First-principles data

Ti3NbGe2C2 (space group P3m1, No. 156) | r2SCAN | shear modulus: 103 GPa | Young's modulus: 258 GPa | Poisson ratio: 0.26 | density: 6.23 g/cm³ | hydrostatic bulk modulus: 176 GPa | universal anisotropy index: 0.30
C15H12O2S (space group P-1, No. 2) | r2SCAN+rVV10 | electron mass (at 21° from [1−10]): 3.8 m_e | electron mass (at 10° from [11−1]): 7.5 m_e | electron mass (at 28° from [111]): 14 m_e